DFT results

thermal ALD of Ru on Ru(0001) from Ru(cymene)(chd), then O3, then H2, doses: 10 Pa for 2 s then 100 Pa for 10 s then 100 Pa for 10 s, with 5 s purges, chd: 1,3-cyclohexadiene, cymene: p-cymene by a mean-field microkinetic model on optB88-vdW//rev-vdW-DF2 (worse than guessing on published processes) (remark: this model missed its lab check; the model has no sink for the precursor's carbon, so any that stays limits growth; self-limited growth) => net growth per cycle (GPC) of Ru at 200 °C 1.5 atoms/nm², net growth per cycle (GPC) of Ru at 300 °C 1.4 atoms/nm², net growth per cycle (GPC) of Ru at 400 °C 1.2 atoms/nm²
gas-phase dissociative ionization e⁻ + HNEt2 → CH3CH2NHCH2CH2⁺ (rearranged) + H + 2 e⁻, parent molecule: diethylamine by B2GP-PLYP-D3(BJ)//ωB97X-D3(BJ) (remark: this method's mean absolute error is over its lab check's limit) => thermochemical reaction threshold ΔE(0 K) 8.94 eV
Al-doped, O-deficient Pca2_1 Hf₀.₅Zr₀.₅O₂ with Al on 6.25% of cation sites and O vacancies on 1.56% (charge-compensating) plus 1.56% (uncompensated) of the O sites, at zero stress, one Hf₁₅Zr₁₅Al₂O₆₂ SQS realization, spatially uniform switching, roles of polar and spacer layers exchanged by HSE06 on r²SCAN+rVV10 geometries => calculated band-gap energy (at the transition state) 2.32 eV
formation of [Ge(C₄H₄O₆)(OH)₂(H₂O)] and H₂O from [Ge(OH)₄] and C₄H₆O₆ in aqueous solution, ligand, in any protonation state: L-tartrate by ωB97M-V/C-PCM//B3LYP-D4 with no outer waters (remark: not checked against measurements, and ωB97M-V/SMD's mean absolute error on binding constants is 8.1 log units) => log K at 25 °C -1.5